Calculated properties

1. Mn2LaSi2 [I4/mmm, no. 139], (1 0 1)-oriented surface, 11.3 Å slab: r²SCAN (remark: doubtful) workfunction 4.59 eV
2. GaAl3Lu4O12 [R3, no. 146]: MS2 calculated electronic band gap 4.07 eV
3. Na2H6SnO6 [R-3, no. 148], 2D sheet, 2-layer: PET-OMat-S+D3(BJ) (machine-learned potential) energy of cleavage 0.59 J m-2
4. In4Se3S [Pm]: MACE-MPA-0+D3(BJ) (machine-learned potential) enthalpy of formation -0.53 eV per atom
5. HfZr3O8 [Pmm2]: r²SCAN calculated width of the largest electronic gap close to E_F 4.640 eV, calculated E_LUMO − E_HOMO 4.640 eV
6. boron nitride, 2D sheet: r²SCAN E_vac − E_CBM 0.81 eV
7. GaInBAs3 [P3m1, no. 156], (11-20)-oriented surface, 3.9 Å slab: GGA-PBE E_vac − E_VBM 5.31 eV
8. Ga5Al3Te4Se2S2, 2D sheet: HSE06+D3(BJ) calculated electronic band gap 2.50 eV
9. chromium(III) fluoride [R-3c, no. 167]: revPBE calculated width of the largest electronic gap close to E_F 1.188 eV, calculated E_LUMO − E_HOMO 1.188 eV
10. GaIn3Sb4 [Cm, no. 8], (0 1 0)-oriented surface, 9.2 Å slab: GGA-PBE calculated electronic band gap 0.66 eV
11. NbTi3C2 [Imm2, no. 44]: r²SCAN average DOS within approximately ±0.4 eV of the Fermi level 0.577 states/eV per atom
12. NbTaTiC3 [Cm, no. 8], neutral Nb-site vacancy (V_{Nb}), in-plane strain: +0.75% biaxial, plane: (10-10), cell size: 24 atoms, μ_i = μ_i(pure element): LDA E_f 6.13 eV
13. Al2Ga2N3As [P3m1, no. 156], Cd replacing Ga (Cd_{Ga}) (4-fold site), 1/8 substitution: GGA-PBE (remark: doubtful) energy of substitution 0.58 eV
14. Ge2N2O [Cmc21, no. 36], H replacing O (H_{O}), 25% H doping: GGA-PBEsol total spin moment m_s of the cell 0.938 Bohr magnetons, maximum local spin moment 0.195 Bohr magnetons
15. SnTiS4 [P2/m, no. 10], Nb replacing Ti (Nb_{Ti}), 1/4 substitution: PBE+D3(BJ) lattice parameter along the a axis 5.625 angstrom, unit-cell edge length b 3.508 angstrom, c-axis lattice parameter 6.291 angstrom, mean distance between the dopant and its 6 nearest neighbours 2.470 angstrom, volumetric strain based on volume per atom 1.345 %
16. ferric oxide [R-3c, no. 167], (0001)-oriented surface, 8.8 Å slab: GGA-PBEsol workfunction 3.81 eV [lab value: Fe2O3 (α, R-3c): work function 4.5 eV (single crystal, (0001) face, ion-bombarded surface)]